Within r2SCAN meta-GGA, SnIn$_{2}$ZnP$_{4}$ [I$\bar{4}$2m, tetragonal] is found to have a net moment of 0.0 μB per atom.
Within r2SCAN+rVV10, Zn8Se7S [F-43m] is found to have a net moment of 0.0 μB per atom.
Within r2SCAN meta-GGA, Cu$_{3}$AsSe$_{4}$ [Pmn2$_{1}$, orthorhombic] is found to have a net moment of 0.0 μB per atom.
FeScY$_{2}$Ge$_{3}$ [C2/m, monoclinic] was studied in r2SCAN meta-GGA, where its net moment equals 0.0 μB per atom.
Within r2SCAN meta-GGA, ZrS [P4/nmm, tetragonal] is found to have a net moment of 0.0 μB per atom.
half-Heusler InLiGe was studied in r2SCAN meta-GGA, where its net moment equals 0.0 μB per atom.
IrOs$_{3}$Er$_{2}$ [P6$_{3}$/mmc, hexagonal] was studied in r2SCAN meta-GGA (remark: 4f moments left out), where its net moment equals 0.0 μB per atom.
Experiment gives Co4YB (P6/mmm) a saturation moment per atom of 0.443 μB. Co$_{4}$YB [P6/mmm, hexagonal] was studied in r2SCAN meta-GGA (remark: the magnetic order is undecided), where its net moment equals 0.8 μB per atom.
Mn$_{8}$Ba$_{8}$O$_{23}$ [Amm2, orthorhombic] was studied in r2SCAN+U, where its net moment equals 0.0 μB per atom.
Within r2SCAN meta-GGA, Sr2SiS4 [P21/m] is found to have a net moment of 0.0 μB per atom.
Within r2SCAN meta-GGA, Ni$_{2}$Tm$_{4}$C$_{5}$ [Pmm2, orthorhombic] (remark: 4f moments left out) is found to have a net moment of 0.0 μB per atom.
RaSbO$_{2}$I [Cmcm, orthorhombic] was studied in r2SCAN+rVV10, where its net moment equals 0.0 μB per atom.
Within r2SCAN meta-GGA, Na$_{10}$O$_{3}$Cl$_{4}$ [I4/mmm, tetragonal] is found to have a net moment of 0.0 μB per atom.
Within r2SCAN meta-GGA, Pb$_{2}$BaCl$_{6}$ [P$\bar{3}$1m, trigonal] is found to have a net moment of 0.0 μB per atom.
Within r2SCAN meta-GGA, Ba2NBr [R-3m] is found to have a net moment of 0.0 μB per atom.
Within r2SCAN+rVV10, LaSiTe$_{3}$ [P2$_{1}$/c, monoclinic] is found to have a net moment of 0.0 μB per atom.
Be$_{4}$Te$_{3}$Se [P$\bar{4}$m2, tetragonal] was studied in r2SCAN meta-GGA, where its net moment equals 0.0 μB per atom.
Within r2SCAN meta-GGA, Ti4Co4Ge7 [I4/mmm] is found to have a net moment of 0.0 μB per atom.
Within r2SCAN+U, FeCuO$_{3}$ [Pmma, orthorhombic] is found to have a net moment of 0.0 μB per atom.
Ni5GeP [P4/mmm] was studied in r2SCAN meta-GGA, where its net moment equals 0.0 μB per atom.
Within r2SCAN+rVV10, CrPdTe$_{4}$ [P2/m, monoclinic] is found to have a net moment of 0.0 μB per atom.
Within r2SCAN meta-GGA, Pt$_{4}$CaGe$_{2}$ [P4$_{2}$/mnm, tetragonal] is found to have a net moment of 0.0 μB per atom.
Within r2SCAN meta-GGA, ZnMg$_{2}$S$_{3}$ [Cc, monoclinic] is found to have a net moment of 0.0 μB per atom.
Bi$_{2}$ZrCs$_{2}$ [Ibam, orthorhombic] was studied in r2SCAN meta-GGA, where its net moment equals 0.0 μB per atom.
Mn$_{2}$WB$_{4}$ [Immm, orthorhombic] was studied in r2SCAN meta-GGA, where its net moment equals 0.6 μB per atom.
Within r2SCAN meta-GGA, Ba$_{2}$O$_{3}$H$_{2}$ [R$\bar{3}$m, rhombohedral] is found to have a net moment of 0.0 μB per atom.
BiSnTi$_{6}$ [Pm$\bar{3}$, cubic] was studied in GGA-PBEsol, where its net moment equals 0.0 μB per atom.
La$_{3}$Si$_{5}$ [P$\bar{6}$2c, hexagonal] was studied in r2SCAN meta-GGA, where its net moment equals 0.0 μB per atom.
Within HSEsol, FeCu$_{5}$O$_{8}$ [F$\bar{4}$3m, cubic] is found to have a net moment of 0.2 μB per atom.
Within HSEsol, Bi2In2Te5 [P-3m1] is found to have a net moment of 0.0 μB per atom.
Ga$_{2}$Ta$_{5}$C$_{3}$ [R$\bar{3}$m, rhombohedral] was studied in r2SCAN meta-GGA, where its net moment equals 0.0 μB per atom.
Within r2SCAN+U, CrCaF$_{6}$ [R$\bar{3}$, rhombohedral] (remark: the magnetic order is undecided) is found to have a net moment of 0.2 μB per atom.